monoclinic ZnCd$_2$Al$_3$Bi$_3$Te$_3$ (Cm, No. 8) was studied in r²SCAN, where its average distance between Cd and its 4 nearest neighbours equals 2.854 Å and its average distance between Zn and its 4 nearest neighbours equals 2.691 Å. Within r²SCAN+rVV10, trigonal WSn$_3$S$_3$Se$_5$ (P3m1, No. 156) is found to have a heat of formation of -0.42 eV/atom. GaAl2B2N5 (R3m) (-0.75% biaxial strain in the (0001) plane) was studied in GGA-PBEsol, where its strain component in the direction normal to (0001) equals 0.250 %. TiNH (F-43m) (+3% shear strain between [001] and [110]) was studied in LDA, where its E(ε) − E(0) equals -1.065 meV per atom and its τ equals 0.662 GPa. trigonal Hf$_2$Nb$_4$CN$_5$ (P3m1, No. 156) was studied in r²SCAN, where its theoretical density equals 10.06 g/cm^3, its mean nearest-neighbour distance equals 2.211 Å, its a-axis length equals 3.169 Å, its unit-cell edge length c equals 15.39 Å and its mean distance between the niobium site and the 6 closest atoms equals 2.227 Å. Within GGA-PBEsol, tetragonal MgVPd$_2$ (P4/mmm, No. 123) is found to have a softest optical mode frequency at q = 0 (negative if unstable) of 108.9 cm⁻¹. cubic BaCaNb$_2$O$_6$ (Fm$\bar{3}$m, No. 225) (under 7.5 GPa) was studied in GGA-PBEsol, where its density of electronic states g(E) within roughly 0.2 eV on either side of the Fermi level equals 0.225 states/eV per atom. SrLa2Cu (P4mm) was studied in GGA-PBEsol, where its theoretical density equals 5.767 g/cm^3, its mean nearest-neighbour distance equals 3.224 Å, its a-axis length equals 3.678 Å, its unit-cell edge length c equals 9.132 Å and its mean distance between the copper site and the 8 closest atoms equals 3.151 Å.